First-principles data

- Ba5Bi2O10 (Cc): r2SCAN shear modulus of elasticity 27.5 GPa, Young's modulus 71.3 GPa, Poisson ratio (ν) 0.30, theoretical density 6.69 g/cm^3, bulk modulus B 55.3 GPa, elastic anisotropy index Aᵁ 0.58
- SrAlGeH (P3m1): r2SCAN shear modulus of elasticity 43.6 GPa, Young's modulus 103 GPa, Poisson ratio (ν) 0.18, theoretical density 4.02 g/cm^3, bulk modulus B 50.2 GPa, elastic anisotropy index Aᵁ 0.84
- Y2Cu (Pnma): r2SCAN shear modulus of elasticity 22.0 GPa, Young's modulus 58.4 GPa, Poisson ratio (ν) 0.33, theoretical density 5.39 g/cm^3, bulk modulus B 56.1 GPa, elastic anisotropy index Aᵁ 1.9
- CaSnTeO6 (P312): r2SCAN shear modulus of elasticity 54.9 GPa, Young's modulus 141 GPa, Poisson ratio (ν) 0.28, theoretical density 5.25 g/cm^3, bulk modulus B 94.8 GPa, elastic anisotropy index Aᵁ 0.82
- Sr2MgIr3Ga4 (P-4m2): r2SCAN shear modulus of elasticity 28.6 GPa, Young's modulus 78.3 GPa, Poisson ratio (ν) 0.37, theoretical density 8.86 g/cm^3, bulk modulus B 99.2 GPa, elastic anisotropy index Aᵁ 0.64
- Mn5Co6Ge (Immm): r2SCAN shear modulus of elasticity 122 GPa, Young's modulus 305 GPa, Poisson ratio (ν) 0.25, theoretical density 8.45 g/cm^3, bulk modulus B 207 GPa, elastic anisotropy index Aᵁ 0.54
- Mg3V5O4(BO3)4 (P1): r2SCAN+U shear modulus of elasticity 75.5 GPa, Young's modulus 196 GPa, Poisson ratio (ν) 0.29, theoretical density 3.85 g/cm^3, bulk modulus B 156 GPa, elastic anisotropy index Aᵁ 0.61
- Y(NO3)3 (P21/c): r2SCAN+rVV10 shear modulus of elasticity 15.3 GPa, Young's modulus 38.8 GPa, Poisson ratio (ν) 0.27, theoretical density 2.88 g/cm^3, bulk modulus B 25.3 GPa, elastic anisotropy index Aᵁ 1.6